| compound | space group | case | theory | average DOS within approximately ±0.2 eV of the Fermi level [states/eV per atom] |
|---|---|---|---|---|
| orthorhombic Pt1 Si2 Ti1 | Pmn2₁, no. 31 | (1 0 0) face, 4.0 Å thick | optB88-vdW | 0.637 |